Calculated properties

Task: estimate the CCSD(T)//PBE0-D3(BJ) result for the gas-phase reaction GaMe2(OiPr) → GaMe2(OH) + propene (remark: not checked against measurements).
Answer: reaction enthalpy at 298 K 56.7 kJ/mol

Q: What does r2SCAN+rVV10 give for the reaction [C5H9O2]* + MoO2Cl2 → Cl* + [C5H9O2]MoO2Cl* at a full inhibitor layer of pivalic acid (bound by tBuCOOH → C5H9O2* + ½ H2; 3.9 per nm²), less one molecule per cell, on clean (100) surface of TiN (slab cell with a surface area of 1.78 nm²) (remark: an unconfirmed saddle; other bonds change too)?
A: The Bader charge of the reacting Ti atom at the transition state is 1.96 e, the Bader charge of the reacting O atom at the transition state is -1.21 e, the Bader charge of the reacting Mo atom at the transition state is 2.46 e and the Bader charge of the reacting Cl atom at the transition state is -0.69 e.

Task: estimate the B3LYP-D4/C-PCM with no outer waters result for GaI(H₂O)₅²⁺ (aq) (octahedral, spin multiplicity 1).
Answer: O-H bond length of the most positive H 0.975 Å, zero-point energy 330.8 kJ/mol and coordination number of Ga 6

Q: What does PBE0-D3(BJ)/SMD//B3LYP-D4 give for the aqueous oxidation of the Ge-Si bond of GeH3-SiH3 (a cluster model of SiGe) by HO2⁻ (3 further explicit waters, etchant at 1 mol/L, multistep oxidation) (remark: this method missed its lab check; ωB97M-V's barriers for Ge and SiGe are far above those from measured etch rates)?
A: The Gibbs energy barrier at 25 °C (largest rise from the reactants or any minimum reached first) is 40.8 kJ/mol and the log10 of the Eyring rate per bond in s⁻¹ (25 °C, 1 mol/L of etchant) is 5.7.

Q: What does r2SCAN+rVV10//rev-vdW-DF2 give for the reaction Mo(NH)(CO)4* → Mo(CO)4* + NH* on Mo/N-terminated β-Mo2N(001) (remark: this method puts whole depositions too far uphill; a bond is so stretched that an adsorbate may be little more than its pieces; a ligand is bound by another atom than usual)?
A: The reaction energy (each species adsorbed separately) is -0.10 eV.

Q: What does rev-vdW-DF2 give for the reaction OCHNCHC(O)O* → CHNCHO* + CO2* on Cu(111)?
A: The C-C distance in the transition state (breaking bond) is 2.16 Å, the magnitude of the transition state's imaginary frequency (rigid slab) is 326 cm-1, the net Bader charge on the adsorbate in the transition state is -1.05 e and the zero-point correction to the forward barrier is -0.07 eV.

Task: estimate the PBE0-D3(BJ) result for the gas-phase reaction Si(NMe2)3(OiPr) → Si(NMe2)3(OH) + propene (remark: not checked against measurements).
Answer: reaction enthalpy at 298 K 73.5 kJ/mol and reaction entropy at 298 K and 1 bar 194 J/(mol K)

Q: What does r2SCAN-D4//ωB97X-D3(BJ) give for the gas-phase dissociation Nb(OEt)4 → Nb(OEt)3 + OEt (remark: not checked against measurements; a structure keeps a stray imaginary mode)?
A: The bond dissociation energy at 0 K is 3.94 eV.

Task: estimate the a collision-limit estimate on PBE0-D3(BJ) result for the gas-phase reaction NbF5(PH3) → NbF5 + PH3 (remark: not checked against measurements).
Answer: log10 of an upper bound on the high-pressure rate constant in s⁻¹ (200 °C) 12.0 and log10 of an upper bound on the high-pressure rate constant in s⁻¹ (300 °C) 12.9

Task: estimate the transition-state theory on rev-vdW-DF2//r2SCAN+rVV10 result for the reaction [CH3S]* + Mo(CO)6 → [CH3S]Mo(CO)5* + CO at a full inhibitor layer of methanethiol (bound by MeSH → CH3S* + ½ H2; 8.1 per nm²) on clean W(110) surface (in-plane cell area 1.48 nm², pressure of the gas 10 Pa) (remark: not checked against measurements; a higher saddle may lie on the way; from a constrained structure, not a true saddle; with estimated vibrations).
Answer: Arrhenius activation energy of the reaction from the adsorbed state (250 °C) 3.02 eV, log10 of the rate constant of the reaction from the adsorbed state in s⁻¹ (250 °C) -19.2 and log10 of the reaction probability per collision (250 °C) -33.4

Task: estimate the RPBE-D3//r2SCAN+rVV10 result for CF₂ on anatase TiO₂(101) after fluorination to 5.2 terminal and 5.2 bridging F per nm² (coverage 0.86 per nm², reacted: CF3 (with F from the surface, on Ti)) (remark: not checked against measurements; other products may be lower).
Answer: reactive adsorption energy from the gas (negative if exothermic) -0.33 eV

Q: What does r2SCAN+rVV10 give for the removal of one surface atom as H2O(g) on HCl-treated amorphous Al₂O₃ (bare before treatment, 2.7 HCl/nm² adsorbed) (A = 1.11 nm² per surface cell) (remark: not checked against measurements; a rebuilt layer, which a real surface needn't reach; an upper bound; one patch of a glass that a learned potential made)?
A: The removal energy (at the easiest site found, with any ligands taken from the surface) is 2.62 eV.

Task: estimate the rev-vdW-DF2//r2SCAN+rVV10 result for a full inhibitor layer of 1,3-dimethylimidazol-2-ylidene (bound by IMe → C5H7N2* + ½ H2) on clean Ru(0001) surface (grafting density 3.8 molecules/nm², 1.57 nm² simulation cell) (remark: r2SCAN+rVV10 missed its lab check on layers' densities and losses).
Answer: mean reaction energy per molecule -1.87 eV and reaction energy of putting back the most weakly held molecule -0.71 eV

Q: What does r2SCAN + T-matrix give for Ga on Be's site in wurtzite BeO (P63mc) (charge +1) (remark: not checked against measurements; the defect's scattering is probably a little low; a weak resonance can come from the cell's size)?
A: The resonant phonon-scattering frequency is 5.1 THz.

Q: What does r2SCAN+rVV10 give for the reaction NH3(g) + CH3* → NH2* + CH4(g) (exchange with a surface group; the molecule's H atom bonds to the surface group's C atom, and the rest of the molecule stays on the surface) at a surface Ga atom on otherwise clean GaN(101̄0) under −3.0% in-plane strain (neighbouring N atom carrying H, lateral cell area 1.24 nm²)?
A: The zero-point correction to the activation barrier (from the adsorbed state) is -0.14 eV, the zero-point correction to the transition-state energy (relative to the separated reactants) is -0.02 eV, the zero-point correction to the adsorption energy before reaction is 0.12 eV and the zero-point correction to the reaction energy (from the separated reactants to the separated products) is 0.04 eV.

Task: estimate the HSE06 result for Sn on Hf's site next to a vacancy of O in monoclinic HfO2 (P21/c) (on the O site with 3 Hf neighbours at a mean 2.08 Å, net spin 1 μB at charge +1 and 0 μB at charge 0) (remark: one charge is never the lowest (negative U); such barriers missed their lab check, and real ones can be far lower).
Answer: classical capture barrier from the configuration-coordinate curves (electron capture at charge +1) 0.70 eV and Marcus capture barrier (electron capture at charge +1) 0.47 eV

Task: estimate the r2SCAN+rVV10 result for the reaction HfCp2Me2 → Hf(C5H5)2Me* + Me* (HfCp2Me2 = bis(cyclopentadienyl)dimethylhafnium) on hydroxylated monoclinic ZrO2(-111), with 4.5 bridging OH per nm² (1.33 nm² cell) (remark: this method missed its lab check on barriers; a lower path may exist).
Answer: transition-state energy (relative to the separated reactants) -0.50 eV

Q: What does r2SCAN+rVV10//rev-vdW-DF2 give for CH₃NCH₂* → CH₃NCH* + H* on the Ni/Si-terminated NiSi(010) surface (lattice parameters b < a < c) (remark: not checked against measurements)?
A: The reaction energy (each species adsorbed separately) is 0.21 eV.

Task: estimate the rev-vdW-DF2 result for HI adsorbed on Si-terminated TaSi2(10-12) precovered with 6.5 I per nm² (1.53 nm² cell) (remark: the surface itself rearranges; an adsorbed state may be short-lived; the search may have missed a lower arrangement of the layer).
Answer: I-H bond length within the adsorbate 1.64 Å

Task: estimate the r2SCAN+rVV10 result for the reaction GeH4(g) → GeH3* + H* (dissociative adsorption) at the two atoms of one dimer (bare Ge and bare Ge) on clean germanium-terminated silicon (001) surface, 2×1 (lateral cell area of 2.36 nm²).
Answer: zero-point correction to the activation barrier (from the adsorbed state) -0.04 eV, zero-point correction to the transition-state energy (relative to the separated reactants) -0.02 eV, zero-point correction to the adsorption energy before reaction 0.02 eV and zero-point correction to the reaction energy (from the separated reactants to the product) 0.04 eV

Task: estimate the LAK on r2SCAN geometries result for an In atom (bonded to 6 O; to 5 O without the defect; 2.95 Å from the defect) at interstitial H (charge -1; as a hydroxyl; nearest metals Zn at 2.5 Å, Zn at 2.5 Å, Ga at 2.7 Å, In at 2.9 Å and Ga at 3.0 Å) in amorphous-phase InGaZnO₄ (remark: such values missed their lab check, which had only other elements; a learned potential made the glass; it may ionize in a larger cell; metals trap two of the electrons, and in HSE06 such forms are almost never as stable as charge +1).
Answer: quadrupole coupling C_Q of ¹¹⁵In -218 MHz

Task: estimate the r2SCAN molecular dynamics result for one impact of a neutral 4 eV Xe atom on clean Pt(111) surface (configuration of maximum force on the projectile, approach at 45° from perpendicular, extrapolated incoming path passing two first-layer Pt atoms at 1.30 and 0.93 Å, target temperature 0 K) (remark: one trajectory, not a mean).
Answer: force on the projectile 5.8 eV/Å, distance from the projectile to the nearest Pt atom 2.34 Å, depth of the projectile (below the host's highest atom, negative above it) -1.96 Å and kinetic energy of the projectile 1.77 eV

Task: estimate the r2SCAN+rVV10 result for anatase TiO₂:Ba,H (1 Ba replacing Ti, 2 interstitial H, 8-formula-unit cell) (energetically most favorable arrangement found, stress-free monoclinic cell (Cm)) (remark: not checked against measurements).
Answer: shortest lattice constant 3.797 Å, middle lattice constant 3.804 Å, longest lattice constant 10.659 Å, volume per formula unit 38.36 Å³ and largest displacement from an ideal site 1.11 Å

Task: estimate the binary-encounter-Bethe (BEB) theory on Hartree-Fock orbitals with an ωB97M-V threshold result for gaseous SO2 (name: sulfur dioxide) (remark: not checked against measurements).
Answer: peak total electron-impact ionization cross section 4.96 Å² and electron energy at the peak of the ionization cross section 96 eV

Task: estimate the r2SCAN + a Boltzmann size-effect model result for C49 ZrSi₂ (monocrystalline with (101) top facet, current flow along [101̄], zero surface specularity) (remark: not checked against measurements; its bulk resistivity comes from a calculation that missed its lab check).
Answer: thin-film resistivity at 295 K (5 nm thick) 29.8 μΩ cm, thin-film resistivity at 295 K (10 nm thick) 21.8 μΩ cm and thin-film resistivity at 295 K (20 nm thick) 17.5 μΩ cm

Task: estimate the r2SCAN+rVV10 result for Ta_2 supported on CH₃-passivated Si(111), every top-layer Si atom capped by a single CH₃ (minimum-energy piled-up or vertical arrangement) (remark: a lower structure may have been missed).
Answer: shortest Ta-Ta distance within the cluster 2.32 Å, shortest distance to a surface H atom 1.89 Å, net Bader charge on the cluster 0.70 e, net Hirshfeld spin moment on the cluster 0.4 μB and adhesion energy against the free cluster frozen in this shape (positive if bound) 1.05 eV

Task: estimate the binary-encounter-Bethe (BEB) theory on Hartree-Fock orbitals with an ωB97M-V threshold result for gaseous ZrCl4(AsH3) (name: (arsine)tetrachlorozirconium) (remark: not checked against measurements; Hartree-Fock's electronic state may differ from DFT's).
Answer: total electron-impact ionization cross section at 12 eV 0.238 Å², total electron-impact ionization cross section at 15 eV 2.08 Å², total electron-impact ionization cross section at 20 eV 7.43 Å², total electron-impact ionization cross section at 30 eV 14.1 Å², total electron-impact ionization cross section at 50 eV 19.3 Å² and total electron-impact ionization cross section at 70 eV 20.2 Å²

Task: estimate the scalar-relativistic CCSD(T) result for an isolated neutral Cr–Ba atom pair (lowest state found, referenced to the free atoms) (remark: not checked against measurements).
Answer: interaction energy (1.5 Å apart) 20.08 eV, interaction energy (1.6 Å apart) 13.32 eV, interaction energy (2 Å apart) 2.859 eV, interaction energy (2.2 Å apart) 1.463 eV, interaction energy (2.4 Å apart) 0.842 eV and interaction energy (2.6 Å apart) 0.191 eV

Task: estimate the r2SCAN + transition-state theory result for a-In-Ga-Sn-O (In:Ga:Sn = 4:1:1) containing an H_i defect (155-atom model no. 1) (remark: a learned potential made the glass; the activation energy is too high, to judge by measurements).
Answer: log10 of the defect's diffusivity in cm²/s (charge +1, at 100 °C) -19.9, log10 of the defect's diffusivity in cm²/s (charge +1, at 200 °C) -16.2, log10 of the defect's diffusivity in cm²/s (charge +1, at 300 °C) -13.8 and log10 of the defect's diffusivity in cm²/s (charge +1, at 400 °C) -12.1

Q: What does PBE0-D3(BJ)//ωB97X-D3(BJ) give for gaseous RuH2 (name: ruthenium dihydride) (remark: not checked against measurements)?
A: The vertical ionization energy is 8.32 eV, the adiabatic ionization energy (the cation is rearranged) is 7.45 eV, the vertical electron affinity is 0.48 eV, the adiabatic electron affinity is 0.87 eV and the anion vertical detachment energy is 1.88 eV.

Task: estimate the PBE0-D3(BJ)//ωB97X-D3(BJ) result for the gas-phase DI process e⁻ + TiF(OH)₂ → 2e⁻ + TiF(OH)⁺ + OH (remark: not checked against measurements).
Answer: thermochemical threshold energy at 0 K 12.31 eV

Q: What does LDA + Landauer transport give for Mn substituting for Cu at the (211) twin boundary in θ-CuAl2 (2.71 solute atoms per nm²) (remark: the same calculation in r2SCAN missed its lab check on pure metals' clean boundaries; may include another fault beside the boundary; what a magnetic solute adds depends strongly on the functional; the functionals differ on the solute's moment; may not be converged)?
A: The specific resistance of one spin channel alone (spin up) is 2.10 fΩ m² and the specific resistance of one spin channel alone (spin down) is 2.30 fΩ m².